DFT results

crystal, space group, case, theory, remark, result
NiSi(100) surface, Pmmn, 4.4-Å-thick slab, DFT-PBEsol, -, surface energy per unit area 1.79 J m-2
Au2InSnBi2(11-20) surface, R3m, 7.1-Å-thick slab, DFT-PBE, doubtful, density of states within about 0.2 eV of the Fermi energy 0.406 states/eV per atom
ZnLa2P2Te(11-20) surface, P-6m2, 9.2-Å-thick slab, DFT-PBE, -, E_vac − E_CBM 3.32 eV
HfWCN, P3m1, -, DFT-PBEsol, -, density of states within about 0.4 eV of the Fermi energy 0.367 states/eV per atom
ordered CdS0.5Se0.5, P-4m2, "substitutional manganese impurity at the cadmium site, doped with 25% manganese", DFT-PBEsol, -, net spin magnetization integrated over the cell 5 μ_B; maximum atom-resolved spin moment 3.989 μ_B
Mo2N(10-11) surface, R-3m, 12.3-Å-thick slab, DFT-PBEsol, -, surface energy per unit area 2.60 J m-2
Al2CS(11-20) surface, R3m, 8.6-Å-thick slab, DFT-PBE, -, "calculated direct gap Eg,dir 0.838 eV"
ordered Cs0.5Na0.5Cl(11-20) surface, R-3m, 6.7-Å-thick slab, DFT-PBE, -, ionization potential (IP) 5.47 eV